{"compound": "TaTiS2Se2", "space_group": "C2/m", "method": "PBE+D3(BJ)", "mean atomic volume [A^3/atom]": 20}
{"compound": "In3 O6 Sb1", "space_group": "R3, no. 146", "method": "DFT (PBE)", "mh* (harmonic average over directions) [m₀]": 1.869}
{"compound": "K1 Li1 O6 Ta2", "space_group": "C2, no. 5", "system": "+2% equibiaxial strain in (010), other strain components zero", "method": "DFT (PBEsol)", "calculated E_gap [eV]": 4.1}
{"compound": "Hg1 O3 Sn1 Zn1", "space_group": "Cm, no. 8", "system": "at 8 GPa", "method": "PET-OMat-S (machine-learned potential)", "mean atomic volume [A^3/atom]": 13}
{"compound": "Co7 Ir3", "space_group": "P3m1, no. 156", "system": "at 2.5 GPa", "method": "DFT (PBEsol)", "remark": "doubtful: the run may have ended in a false, metastable or unconverged electronic or spin state", "DOS near EF (about ±0.2 eV) [states/eV per atom]": 1.109, "spin polarization near EF [%]": -16.61, "largest on-site spin moment [μ_B]": 1.743}
{"compound": "Ba1 I1 P1 Pb1", "space_group": "Pmm2, no. 25", "method": "DFT (PBE)", "lowest zone-center optical phonon frequency (negative if imaginary) [cm-1]": -26.26}
{"compound": "hexagonal ZnSe", "measured": "ZnSe (F-43m): bulk modulus 64.57 GPa", "method": "PET-OMAD-S (machine-learned potential)", "bulk modulus K [GPa]": 64}
{"compound": "Cd5Se3Te2", "space_group": "Imm2", "system": "+2.25% shear strain between [100] and [001]", "method": "PET-OMat-S+D3(BJ) (machine-learned potential)", "energy difference ΔE with respect to the unstrained lattice [meV atom⁻¹]": 1.007, "shear stress [GPa]": 0.457}
{"compound": "Al1 Ga1 Sb2", "space_group": "P3m1, no. 156", "method": "DFT-LDA", "bulk modulus K [GPa]": 56}
{"compound": "Mn1 Pt1 Te2", "space_group": "P-3m1, no. 164", "method": "RPBE", "DOS near EF (about ±0.2 eV) [states/eV per atom]": 0.566, "mean magnitude of the group velocity on the Fermi surface [10⁵ m/s]": 5.763, "spin polarization near EF [%]": -7.02, "largest on-site spin moment [μ_B]": 3.788}
{"compound": "Ta2NbWC4", "space_group": "R3m", "system": "+4.5% shear strain between [1-100] and [11-20]", "method": "PET-MAD-S 1.6 (machine-learned potential)", "energy difference ΔE with respect to the unstrained lattice [meV atom⁻¹]": 9.909, "shear stress [GPa]": 6.618}
{"compound": "Au5 Pd3 Sn8", "space_group": "P-3m1, no. 164", "system": "-1.5% equibiaxial strain in (0001)", "method": "DFT (PBEsol)", "calculated E_gap [eV]": 0.0}
{"compound": "O8 Ti3 Zr1", "space_group": "C222, no. 21", "method": "DFT (PBEsol)", "mean atomic volume [A^3/atom]": 12}
{"compound": "Cr1 N2 Zr1", "space_group": "P-3m1, no. 164", "system": "at the lattice parameters of ZrMoN2", "method": "r2SCAN meta-GGA", "net magnetic moment μ [Bohr magnetons per atom]": 0.7}
{"compound": "Mg1 Se2 Zn1", "space_group": "R-3m, no. 166", "method": "DFT (PBEsol)", "remark": "doubtful: it includes the strain energy of another functional's geometry", "enthalpy of formation [eV atom⁻¹]": -0.8}
{"compound": "Ba2 Fe1 O6 Ta1", "space_group": "P4/mmm, no. 123", "system": "-1.5% equibiaxial strain in (001)", "method": "DFT (PBE)", "remark": "not the ground state; doubtful", "energy difference ΔE with respect to the unstrained lattice [meV atom⁻¹]": 6.083}
{"compound": "CuAu2In3", "space_group": "P3m1", "method": "DFT (PBEsol)", "remark": "doubtful", "DOS near EF (about ±0.2 eV) [states/eV per atom]": 0.372}
{"compound": "Co1 Fe3 Pt4", "space_group": "C2/m, no. 12", "system": "uniaxial strain ε = +1% along [001]", "method": "DFT (PBE)", "lattice constant a [Å]": 9.274, "unit-cell parameter b [Å]": 5.423, "c lattice constant [Å]": 4.685, "crystal density [g/cm3]": 14.97, "mean NN distance [Å]": 2.677, "minimum first-shell coordination distance d_min of Pt [Å]": 2.668}
{"compound": "MoTiTe4", "space_group": "P4/mmm", "system": "+1.5% biaxial strain in the (001) plane, other dimensions held", "method": "WC", "net magnetic moment μ [Bohr magnetons per atom]": 0.4}
{"compound": "In3Ga5N8", "space_group": "Pm", "system": "+1.5% biaxial strain in the (001) plane", "method": "PW91", "mean atomic volume [A^3/atom]": 14}
{"compound": "Ge1 O4 Si1", "space_group": "C2, no. 5", "system": "uniaxial strain ε = -1.5% along [001]", "method": "PBE+D3(BJ)", "mean atomic volume [A^3/atom]": 15}
{"compound": "B1 In1 P1 Sb1", "space_group": "R3m, no. 160", "method": "DFT (PBEsol)", "effective mass of electrons [m₀]": 0.31}
{"compound": "Al1 Ba1 Si1", "space_group": "P-6m2, no. 187", "system": "-1.5% equibiaxial strain in (0001), other strain components zero", "method": "r2SCAN meta-GGA", "lowest zone-center optical phonon frequency (negative if imaginary) [cm-1]": 116.1}
{"compound": "As4 Ga5 In1 N2", "space_group": "Pm, no. 6", "method": "DFT (PBEsol)", "mean atomic volume [A^3/atom]": 19}
{"compound": "Br1 Cl1 In2 O2", "space_group": "Pmm2, no. 25", "method": "GW (G0W0@PBE)", "calculated E_gap [eV]": 3.6}
{"compound": "LiAg2Al", "space_group": "Fm-3m", "system": "on the lattice of LiAg2In", "method": "DFT (PBEsol)", "C44 [GPa]": 41.72, "Poisson's ratio (Hill)": 0.260, "polycrystalline longitudinal sound velocity [km/s]": 3.540, "vt (polycrystal) [km/s]": 2.015, "ΘD (elastic) [K]": 258.3}
{"compound": "Ga2AlBN4", "space_group": "Pm", "method": "SevenNet-l3i5 (machine-learned potential)", "lowest zone-center optical phonon frequency (negative if imaginary) [cm-1]": -222.2}
{"compound": "H1 I1 Na1 Rb1", "space_group": "P4mm, no. 99", "method": "SevenNet-l3i5+D3(BJ) (machine-learned potential)", "lowest zone-center optical phonon frequency (negative if imaginary) [cm-1]": 31.59}
{"compound": "Ta6WC7", "space_group": "C2/m", "method": "DFT (PBEsol)", "mean atomic volume [A^3/atom]": 11}
{"compound": "N3 Sc2 Y1", "space_group": "P-3m1, no. 164", "system": "+1% equibiaxial strain in (0001), other strain components zero", "method": "DFT (PBE)", "DOS near EF (about ±0.4 eV) [states/eV per atom]": 0.036}
{"compound": "As1 Bi3 Se6", "system": "sheet, uniaxially strained by +2.4% along a shortest lattice vector", "method": "PBE0@PBE", "remark": "doubtful", "electron affinity [eV]": 4.9}
{"compound": "Al8 As7 P1", "space_group": "Pmm2, no. 25", "method": "GFN1-xTB (tight binding)", "ΘD (elastic) [K]": 333.2}